DFT results

According to DFT-r2SCAN, ZnSn₃O₇ (space group P1̄) has a ρ_calc of 6.85 g/cc and a cohesive energy of the solid of 4.59 eV/atom.
According to RPBE, the (110) facet of Ga₁₇As₁₅ (space group I4̄3m) (remark: relaxed again to a volume 9% larger than its try's) has a RPBE-calculated adsorption energy E_ads for CO of -0.45 eV.
According to DFT-r2SCAN, silicon diselenide (space group P2₁/c) has a formation energy from the elements of -0.53 eV/atom. In experiments on SiSe2 (phase not stated), the formation enthalpy is -177.6 kJ/mol (single crystal, 298.15 K, fluorine combustion calorimetry).
According to DFT-r2SCAN, the (100) surface of La3ThN4 (space group Pm-3m) (remark: on the LaThN2 side of (100), with the saddle 0.41 eV below the gas) has a dissociative adsorption barrier of gas-phase NH₃ (r2SCAN) of 0.00 eV.
According to DFT-r2SCAN, Ca2Th2Ge3 (space group I213) has a shear modulus of 32 GPa and a Young modulus of 81 GPa.
At the DFT-r2SCAN level, ErScNi (space group P6̄2m) shows a K_0 of 77 GPa.
At the DFT-r2SCAN level, MnAl (space group Pmma) shows a ρ_calc of 4.84 g/cc, an energy relative to competing phases of 32 meV per atom, a cohesive energy of the solid of 3.70 eV/atom and a total density of states (TDOS) at E_F of 0.47 per eV per atom. As measured, MnAl (τ (L1_0), P4/mmm) has a density of 5.2 g/cm³.
At the DFT-r2SCAN level, Be₃AlN₃ (space group P6₃/mmc) shows a formation energy from the elements of -1.26 eV/atom.
At the DFT-HSE06 level, Cu₂HgSiTe₂S₂ (space group C2) shows a theoretical lowest direct bandgap of 1.01 eV and a theoretical band gap in the presence of spin-orbit coupling of 0.95 eV.
At the DD-r2SCANH with spin-orbit coupling level, RbSnSb (space group P6₃mc) shows an energy by which the lowest direct gap exceeds the band gap with the DD-r2SCANH functional of 0.06 eV.
At the DFT-r2SCAN level, Lu2Zn4HfO4S5 (space group C222) shows a total magnetic moment per atom of 0.00 Bohr magnetons per atom.
According to DFT-r2SCAN, the (121) facet of Ga₃₂As₈P₂₃N (space group I222) has a surface energy γ of 1.00 J/m2.